Simulation summary

Within r2SCAN, orthorhombic W<sub>2</sub>NiRh [Pmm2] is found to have an unscreened Drude plasma energy of 5.53 eV, a minimum Drude plasma frequency over polarization directions of 4.25 eV, a position of the lowest plasmon resonance of 15.13 eV, a fraction of incident sunlight absorbed by an opaque specimen of 38 %, a visible transmittance T<sub>vis</sub> at a film thickness of 10 nm of 17 % and a hyperbolic spectral bandwidth Δ(ħω) of 0.00 eV.

Within r2SCAN, orthorhombic BaPdAg<sub>2</sub> [Cmcm] is found to have an unscreened Drude plasma energy of 3.48 eV, a minimum Drude plasma frequency over polarization directions of 2.85 eV, a localized surface plasmon resonance quality factor −ε<sub>1</sub>/ε<sub>2</sub> at 633 nm of 0.32, a fraction of incident sunlight absorbed by an opaque specimen of 47 %, a visible transmittance T<sub>vis</sub> at a film thickness of 10 nm of 45 % and a hyperbolic spectral bandwidth Δ(ħω) of 0.00 eV.

SrAgSi3 [I4mm] was studied in r2SCAN, where its unscreened Drude plasma energy equals 5.30 eV, its minimum Drude plasma frequency over polarization directions equals 2.51 eV, its position of the lowest plasmon resonance equals 14.00 eV, its fraction of incident sunlight absorbed by an opaque specimen equals 42 %, its visible transmittance T<sub>vis</sub> at a film thickness of 10 nm equals 22 % and its hyperbolic spectral bandwidth Δ(ħω) equals 0.00 eV.

Within r2SCAN, orthorhombic BaMgGaAl<sub>2</sub> [Imm2] is found to have an unscreened Drude plasma energy of 3.92 eV, a minimum Drude plasma frequency over polarization directions of 2.94 eV, a position of the lowest plasmon resonance of 11.53 eV, a fraction of incident sunlight absorbed by an opaque specimen of 44 %, a visible transmittance T<sub>vis</sub> at a film thickness of 10 nm of 20 % and a hyperbolic spectral bandwidth Δ(ħω) of 0.00 eV.

Within r2SCAN, tetragonal MnPdPt<sub>4</sub>As [P4/mmm] is found to have an unscreened Drude plasma energy of 5.19 eV, a minimum Drude plasma frequency over polarization directions of 5.14 eV, a position of the lowest plasmon resonance of 21.38 eV, a localized surface plasmon resonance quality factor −ε<sub>1</sub>/ε<sub>2</sub> at 633 nm of 0.13, a fraction of incident sunlight absorbed by an opaque specimen of 38 % and a visible transmittance T<sub>vis</sub> at a film thickness of 10 nm of 16 %.

Within r2SCAN, hexagonal La<sub>2</sub>PdSi<sub>3</sub> [P6/mmm] is found to have an unscreened Drude plasma energy of 2.88 eV, a position of the lowest plasmon resonance of 13.84 eV, a fraction of incident sunlight absorbed by an opaque specimen of 51 %, a visible transmittance T<sub>vis</sub> at a film thickness of 10 nm of 26 %, a hyperbolic spectral bandwidth Δ(ħω) of 0.00 eV and an avg. Im ε<sub>inter</sub> for λ from 800 to 2500 nm of 19.

Within r2SCAN, tetragonal NaIrIn<sub>5</sub> [P4/mmm] is found to have an unscreened Drude plasma energy of 5.44 eV, a position of the lowest plasmon resonance of 12.03 eV, a localized surface plasmon resonance quality factor −ε<sub>1</sub>/ε<sub>2</sub> at 633 nm of 0.41, a fraction of incident sunlight absorbed by an opaque specimen of 32 %, a visible transmittance T<sub>vis</sub> at a film thickness of 10 nm of 18 % and a hyperbolic spectral bandwidth Δ(ħω) of 0.00 eV.

Within r2SCAN, tetragonal Pt<sub>4</sub>Cu<sub>3</sub>Si [I4/mmm] is found to have an unscreened Drude plasma energy of 6.25 eV, a minimum Drude plasma frequency over polarization directions of 5.60 eV, a position of the lowest plasmon resonance of 17.35 eV, a localized surface plasmon resonance quality factor −ε<sub>1</sub>/ε<sub>2</sub> at 633 nm of 0.17, a fraction of incident sunlight absorbed by an opaque specimen of 37 % and a visible transmittance T<sub>vis</sub> at a film thickness of 10 nm of 25 %.

Within r2SCAN, Ca2NiAs2 [C2/m] is found to have an unscreened Drude plasma energy of 2.63 eV, a minimum Drude plasma frequency over polarization directions of 1.08 eV, a position of the lowest plasmon resonance of 14.61 eV, a fraction of incident sunlight absorbed by an opaque specimen of 59 %, a visible transmittance T<sub>vis</sub> at a film thickness of 10 nm of 37 % and a hyperbolic spectral bandwidth Δ(ħω) of 0.41 eV.

tetragonal Li<sub>3</sub>Ba<sub>2</sub>MgBi<sub>4</sub> [P-4m2] was studied in r2SCAN+rVV10, where its unscreened Drude plasma energy equals 4.46 eV, its minimum Drude plasma frequency over polarization directions equals 0.13 eV, its position of the lowest plasmon resonance equals 11.09 eV, its fraction of incident sunlight absorbed by an opaque specimen equals 54 %, its visible transmittance T<sub>vis</sub> at a film thickness of 10 nm equals 49 % and its hyperbolic spectral bandwidth Δ(ħω) equals 1.16 eV.

Within r2SCAN, tetragonal Nb<sub>4</sub>WIr<sub>5</sub> [P4/mmm] is found to have an unscreened Drude plasma energy of 7.29 eV, a minimum Drude plasma frequency over polarization directions of 6.32 eV, a position of the lowest plasmon resonance of 13.61 eV, a fraction of incident sunlight absorbed by an opaque specimen of 36 %, a visible transmittance T<sub>vis</sub> at a film thickness of 10 nm of 13 % and a hyperbolic spectral bandwidth Δ(ħω) of 0.00 eV.

hexagonal BaYMg<sub>6</sub> [P-6m2] was studied in r2SCAN, where its unscreened Drude plasma energy equals 3.05 eV, its minimum Drude plasma frequency over polarization directions equals 2.91 eV, its position of the lowest plasmon resonance equals 10.23 eV, its localized surface plasmon resonance quality factor −ε<sub>1</sub>/ε<sub>2</sub> at 633 nm equals 1.1, its fraction of incident sunlight absorbed by an opaque specimen equals 32 % and its visible transmittance T<sub>vis</sub> at a film thickness of 10 nm equals 37 %.

Within r2SCAN, Y2MgIr3Si4 [P-4m2] is found to have an unscreened Drude plasma energy of 4.36 eV, a minimum Drude plasma frequency over polarization directions of 2.80 eV, a position of the lowest plasmon resonance of 18.22 eV, a localized surface plasmon resonance quality factor −ε<sub>1</sub>/ε<sub>2</sub> at 633 nm of 0.35, a fraction of incident sunlight absorbed by an opaque specimen of 41 % and a visible transmittance T<sub>vis</sub> at a film thickness of 10 nm of 37 %.

tetragonal LaPdP [I4<sub>1</sub>md] was studied in r2SCAN, where its unscreened Drude plasma energy equals 1.60 eV, its minimum Drude plasma frequency over polarization directions equals 1.19 eV, its position of the lowest plasmon resonance equals 13.61 eV, its fraction of incident sunlight absorbed by an opaque specimen equals 55 %, its visible transmittance T<sub>vis</sub> at a film thickness of 10 nm equals 30 % and its hyperbolic spectral bandwidth Δ(ħω) equals 0.00 eV.

Within r2SCAN, hexagonal Sc<sub>3</sub>IrGa<sub>2</sub>Al<sub>3</sub> [P-62m] is found to have an unscreened Drude plasma energy of 3.05 eV, a minimum Drude plasma frequency over polarization directions of 2.94 eV, a position of the lowest plasmon resonance of 15.63 eV, a fraction of incident sunlight absorbed by an opaque specimen of 47 %, a visible transmittance T<sub>vis</sub> at a film thickness of 10 nm of 21 % and a hyperbolic spectral bandwidth Δ(ħω) of 0.00 eV.

monoclinic Ca<sub>2</sub>AgGa<sub>3</sub> [Cm] was studied in r2SCAN, where its unscreened Drude plasma energy equals 4.03 eV, its minimum Drude plasma frequency over polarization directions equals 3.28 eV, its position of the lowest plasmon resonance equals 12.61 eV, its localized surface plasmon resonance quality factor −ε<sub>1</sub>/ε<sub>2</sub> at 633 nm equals 0.02, its fraction of incident sunlight absorbed by an opaque specimen equals 42 % and its visible transmittance T<sub>vis</sub> at a film thickness of 10 nm equals 20 %.